Simulation summary

crystal & symmetry & case & theory & remark & Seebeck coefficient at 600 K and a carrier concentration of 1e+18 cm⁻³ [μV K⁻¹] & Seebeck coefficient at 600 K and a carrier concentration of 1e+19 cm⁻³ [μV K⁻¹] & Seebeck coefficient at 600 K and a carrier concentration of 1e+20 cm⁻³ [μV K⁻¹] & Seebeck coefficient at 600 K and a carrier concentration of 1e+21 cm⁻³ [μV K⁻¹] \\
\hline
2H-LiNbS₂ & No. 194 & free holes & r2SCAN + spin-orbit coupling & The undoped crystal's own electrons and holes change the coefficient by 10 μV/K or more up to 10¹⁸ per cm³ at 900 K, and the second set's often at heavier doping and lower temperature too. Those values hang on the gap, and on giving electrons and holes the same relaxation time. r2SCAN usually makes a gap too narrow. HSE06 gives these bands a gap of 1.13 eV & 508 & 314 & 141 & 64 \\
orthorhombic BaCaMgAsP & No. 36 & free holes & r2SCAN + spin-orbit coupling & The undoped crystal's own electrons and holes change the coefficient by 10 μV/K or more up to 10¹⁸ per cm³ at 900 K, and the second set's often at heavier doping and lower temperature too. Those values hang on the gap, and on giving electrons and holes the same relaxation time. r2SCAN usually makes a gap too narrow. HSE06 gives these bands a gap of 1.29 eV & 552 & 356 & 179 & 60 \\